When Cs1 Te3 Tl1 Zr1 in P2₁/c is calculated with r²SCAN, the volume is 39.3 Å³/atom.

We ran r²SCAN on Al1 Li1 S2 in P-4m2 and found that its formation energy is -1.46 eV/atom.

We ran r²SCAN+U on MnV5O12 in P2/c (remark: without LO-TO splitting) and found that its highest zone-center phonon frequency is 830 cm-1.

When Li3Ti4Ir4CuSi4 in P-43m (temperature: 300) is calculated with Boltzmann equation in PET-OMat, on a structure that the potential relaxed and DFT didn't, the mean lattice thermal conductivity at 300 K by the Boltzmann equation in a learned potential is 5.79 W/(m K), the lattice thermal conductivity in its best direction at 300 K by the Boltzmann equation in a learned potential is 5.79 W/(m K), the lattice thermal conductivity in its worst direction at 300 K by the Boltzmann equation in a learned potential is 5.79 W/(m K), the ratio of the best direction's lattice thermal conductivity to the worst's at 300 K by the Boltzmann equation in a learned potential is 1.00, the mean lattice thermal conductivity with one isotope of each element at 300 K by the Boltzmann equation in a learned potential is 5.97 W/(m K) and the mean width of the phonons, as a share of their frequency, at 300 K by the Boltzmann equation in a learned potential is 1.00 %.